Simulation summary

Task: estimate the r2SCAN+rVV10 result for AlGeTaO6 (space group P4_2nm).
Answer: mean atomic volume 10 A^3/atom

Task: estimate the r2SCAN+rVV10 result for CdInCl3 (001) (space group Pnma) (remark: perhaps lowered by a distortion).
Answer: surface formation energy 0.4 J m⁻²